First-principles data

transition-state theory on r2SCAN+rVV10 run on glassy As2Se3, one CH4 molecule, diffusion bottleneck in a single cell, its center 2.2 Å from the closest atom of the guest-free glass, closest contact d(H–As) = 2.57 Å (remark: not checked against measurements; a learned potential made the glass; one of the path's saddles is unconfirmed, so the barrier may be too low; a lower path may be missing; uncertain by an order of magnitude or more; a real film may be far more permeable) finished: log10 of the permeability in mol/(m s Pa) (that cell's, dilute gas, 25 °C) = -34.9, log10 of the permeability in mol/(m s Pa) (that cell's, dilute gas, 200 °C) = -27.5, log10 of the permeability in mol/(m s Pa) (that cell's, dilute gas, 400 °C) = -23.6
transition-state theory on r2SCAN+rVV10 run on glassy Al3O3N, one Ne atom, at one cell's bottleneck, in a ring of 5 Al, 1 N and 4 O atoms, centred 1.61 Å from the nearest atom of the undisturbed glass, closest contact Ne to O 2.12 Å (remark: not checked against measurements; a learned potential made the glass; uncertain by an order of magnitude or more; a real film may be far more permeable) finished: log10 of the permeability in mol/(m s Pa) (that cell's, dilute gas, 25 °C) = -64.4, log10 of the permeability in mol/(m s Pa) (that cell's, dilute gas, 200 °C) = -45.7, log10 of the permeability in mol/(m s Pa) (that cell's, dilute gas, 400 °C) = -36.3
transition-state theory on r2SCAN+rVV10 run on glassy Hf2Si2O5N2, one He atom, at one cell's bottleneck, in a ring of 2 Hf, 2 Si, 2 N and 2 O atoms, centred 1.84 Å from the nearest atom of the undisturbed glass, closest contact He to O 2.06 Å (remark: not checked against measurements; a learned potential made the glass; uncertain by an order of magnitude or more; a real film may be far more permeable) finished: log10 of the permeability in mol/(m s Pa) (that cell's, dilute gas, 25 °C) = -41.9, log10 of the permeability in mol/(m s Pa) (that cell's, dilute gas, 200 °C) = -31.3, log10 of the permeability in mol/(m s Pa) (that cell's, dilute gas, 400 °C) = -26.0, log10 of the permeability in mol/(m s Pa) (that cell's, dilute gas, 900 °C) = -20.6
transition-state theory on r2SCAN+rVV10 run on glassy GeSe2, one CH4 molecule (remark: not checked against measurements; a learned potential made the glass; uncertain by an order of magnitude or more; a real film may be far more permeable; in some cells the gas only turns or shifts at the saddle, or the barrier is only a lower bound for its path, or a lower path may be missing) finished: log10 of the permeability in mol/(m s Pa) (dilute gas, 25 °C, median over 5 cells) = -30.0, log10 of the permeability in mol/(m s Pa) (dilute gas, 200 °C, median over 5 cells) = -24.3, log10 of the permeability in mol/(m s Pa) (dilute gas, 400 °C, median over 5 cells) = -21.4
transition-state theory on r2SCAN+rVV10 run on glassy CaMgSi2O6, one H2O molecule, at one cell's bottleneck, in a ring of 3 Ca, 1 Mg, 2 Si and 6 O atoms, centred 1.14 Å from the nearest atom of the undisturbed glass, closest contact H to O 1.37 Å (remark: not checked against measurements; a learned potential made the glass; bonds of the glass change; for the intact gas, which may also react with the glass; a lower path may be missing; uncertain by an order of magnitude or more; a real film may be far more permeable) finished: log10 of the permeability in mol/(m s Pa) (that cell's, dilute gas, 200 °C) = -30.5, log10 of the permeability in mol/(m s Pa) (that cell's, dilute gas, 400 °C) = -26.2, log10 of the permeability in mol/(m s Pa) (that cell's, dilute gas, 900 °C) = -21.7
transition-state theory on rev-vdW-DF2 on r2SCAN+rVV10 geometries run on glassy Zr2Al2O7, one triplet O2 molecule (remark: not checked against measurements; a learned potential made the glass; the search can miss sites where the gas takes an electron or reacts; for the intact gas, which may also react with the glass; may be too low, as a cell with no path isn't counted; uncertain by an order of magnitude or more; a real film may be far more permeable; in some cells the gas is partly an ion, which semilocal DFT favours, or some of the gas's spin passes to the glass, or a lower path may be missing) finished: log10 of the permeability in mol/(m s Pa) (dilute gas, 25 °C, median over 3 cells) = -89.6, log10 of the permeability in mol/(m s Pa) (dilute gas, 200 °C, median over 3 cells) = -62.2, log10 of the permeability in mol/(m s Pa) (dilute gas, 400 °C, median over 3 cells) = -48.3
transition-state theory on r2SCAN+rVV10 run on silicon-rich hydrogenated amorphous silicon nitride (SiN:H) with 13% H (modelled as Si52N56H16), one N2 molecule, at one cell's bottleneck, in a ring of 8 Si and 6 N atoms, centred 1.22 Å from the nearest atom of the undisturbed glass, closest contact N to H 2.03 Å (remark: not checked against measurements; the glass is a bond-switching model; for the intact gas, which may also react with the glass; uncertain by an order of magnitude or more; a real film may be far more permeable) finished: log10 of the permeability in mol/(m s Pa) (that cell's, dilute gas, 25 °C) = -69.5, log10 of the permeability in mol/(m s Pa) (that cell's, dilute gas, 200 °C) = -49.5, log10 of the permeability in mol/(m s Pa) (that cell's, dilute gas, 400 °C) = -39.4
transition-state theory on r2SCAN on r2SCAN+rVV10 geometries run on amorphous Na2Si2O5, one triplet O2 molecule (remark: not checked against measurements; a learned potential made the glass; the search can miss sites where the gas takes an electron or reacts; uncertain by an order of magnitude or more; a real film may be far more permeable; in some cells a lower path may be missing, or one of the path's saddles is unconfirmed, so the barrier may be too low) finished: log10 of the permeability in mol/(m s Pa) (dilute gas, 25 °C, median over 5 cells) = -41.1, log10 of the permeability in mol/(m s Pa) (dilute gas, 200 °C, median over 5 cells) = -31.7, log10 of the permeability in mol/(m s Pa) (dilute gas, 400 °C, median over 5 cells) = -26.8